Simulation summary

hybrid DFT (HSE06) predicts that BrHOSr (space group P63mc) (lattice parameters set to SrHOCl values) has a mean distance to the nearest neighbour of 1.809 Å and a mean distance from the Br site to its 13 nearest neighbours of 3.205 Å.